## Si, C_Si-C_i pair, charge -1, spin 1/2, about C2v symmetry, nucleus: Si with 4 Si at 2.34 to 2.35 Å, 4.43 Å from the atom with the most spin, mean of 4 alike
r2SCAN on HSE06 geometries results
spin-up minus spin-down electron count in the atom's Voronoi cell: 0.013 electrons